DFT results

CdPbAsP(010) surface (Cc), d_slab = 8.6 Å | r²SCANh | electron affinity 4.30 eV
SrGa2Si2(11-20) surface (P-3m1), d_slab = 4.2 Å | r2SCAN | electron affinity 3.39 eV
alpha-Li2IrO3 (C2/m), (010) surface, 8.4 Å film | HSE06 (remark: doubtful: this k-mesh is coarse for a metal) | electron affinity 5.00 eV
Cu2SiSe3(100) surface (Cmc21), d_slab = 17.2 Å | vdW-DF3-opt1 | electron affinity 4.12 eV
AgInS2 (Pmn21), (100) surface, 6.2 Å film | BEEF-vdW | electron affinity 4.69 eV
KZrSe2F(010) surface (P21/m), d_slab = 5.7 Å | LDA | electron affinity 4.34 eV
BaSiTe3(001) surface (P-1), d_slab = 7.9 Å | PBEsol | electron affinity 3.82 eV
In3Al2PAs4(100) surface (Imm2), d_slab = 6.2 Å | r²SCAN+D3(BJ) | electron affinity 4.69 eV
Si2Te2I (P-1), atomically thin sheet, 2L | rVV10 | electron affinity 3.81 eV
BaSr2Fe2O6(101) surface (I4/mmm), d_slab = 3.8 Å | HISS (remark: not the ground state; doubtful: this k-mesh is coarse for a metal) | electron affinity 1.76 eV
KGeF2Cl(010) surface (P21/m), d_slab = 11.7 Å | r²SCAN+D3(BJ) | electron affinity 2.33 eV
ZnBi2F12, O substituting for F (site 2 of 6) in a sheet, 2.78% O | LDA | electron affinity 9.35 eV
Sr2CaI6 (C2/m), atomically thin sheet, 2L | rVV10 | electron affinity 3.07 eV
Sn3Se4 (C2/m), (001) surface, 6.2 Å film | TM | electron affinity 3.95 eV
Ba2TaN3(001) surface (C2/c), d_slab = 19.7 Å | r2SCAN | electron affinity 1.46 eV
KScSe2, (11-20)-oriented film, around 14 Å in thickness, indices relative to the ordered structure's axes | HSE06 | electron affinity 2.52 eV
RbNaHg2Br6 (R-3), (11-20) surface, 10.7 Å film | r²SCAN+D3(BJ) | electron affinity 4.10 eV
KZnP, (11-20)-oriented film, ~8 Å thick | PBEsol | electron affinity 2.42 eV
In6PSb5(100) surface (C2), d_slab = 13.6 Å | r2SCAN | electron affinity 4.04 eV
Pt4S3Se5, sheet | LAK (remark: doubtful) | electron affinity 4.10 eV
orthorhombic perovskite zinc metagermanate(100) surface, d_slab = 7.6 Å | PBEsol | electron affinity 5.27 eV
Bi2Ge2O7(110) surface (C2/m), d_slab = 5.7 Å | HSE06 | electron affinity 3.35 eV
MgCd2S3 (Immm), (001) surface, 11.3 Å film | r2SCAN | electron affinity 4.62 eV
NaScGe2O6(001) surface (C2/c), d_slab = 8.0 Å | LDA | electron affinity 4.17 eV